Calculated properties

(0001)-oriented Co3MnGe2 surface (P-3m1, no. 164) by r2SCAN => vacuum work function 4.34 eV
alpha-Ga4GeO8 (C2/m, no. 12) by HSE06 => calculated minimum vertical gap between the valence and conduction bands 4.27 eV, calculated band gap in the presence of spin-orbit coupling 4.25 eV
Cu7Ni (R-3m, no. 166) by r2SCAN (remark: the magnetic order is undecided) => maximum atomic magnetic moment μ_max 0.45 μB, saturation magnetisation μ_0M_s 0.05 T, magnitude of the spin polarization at the Fermi level 14 %, energy by which FM order is favored over the best competing order 0.0 meV per magnetic atom
CdAs2 (I4_122, no. 98) by evGW0 => calculated bandgap energy 0.96 eV; vs expt.: band gap 1.0 eV (tetragonal)
PtPd5Sr4P6 (Immm, no. 71) by r2SCAN => ΔHf -1.01 eV/atom
(11-20)-oriented C5N4 surface (R3c, no. 161) by r2SCAN => γ_surf 0.08 J/m2
TiScN2 (R-3m, no. 166) by PBEsol => magnetic moment per atom 0.00 μB/atom
cubic AlLaO3 (Pm-3m, no. 221) by r2SCAN (remark: without LO-TO splitting) => ω_max(Γ) 664 cm-1